Simulation summary

| formula | space group | case | theory | remark | result |
|---|---|---|---|---|---|
| ScTaB₄ | P6/mmm | - | HSE06 | doubtful: it includes the strain energy of another functional's geometry | formation energy from the elements -0.97 eV atom⁻¹ |
| B₄AsN₃ | P4̄3m | - | HSE06 | - | calculated VBM–CBM gap 1.64 eV |
| Ba2LaRuO6 | R-3 | +2% uniaxial strain along [11-20] | PBEsol | not the ground state | magnetic moment 0.30 μB per atom |
| MgHg₄Se₅ | I4̄ | - | PBEsol | - | formation energy from the elements -0.40 eV atom⁻¹ |
| Mg₂PtAg | Cmmm | - | PBEsol | doubtful: it relaxed to a cell whose proportions differ from the given one's by over 8%; without LO-TO splitting | highest phonon wavenumber at q = 0 (without LO–TO splitting) 282 cm-1 |
| YSc2In3S6 | C2/m | - | PBEsol | - | formation energy from the elements -1.38 eV atom⁻¹ |
| BeHF | I212121 | - | PBEsol | - | V/N 10.5 Å3/atom |
| CaGeTe₂ | R3̄m | at 3 GPa | PBEsol | without LO-TO splitting | highest phonon wavenumber at q = 0 (without LO–TO splitting) 212 cm-1 |